NiSn₄ (Ccce, no. 68) / r²SCAN / resistivity times mean free path along worst axis 14.9 ×10⁻¹⁶ Ω m²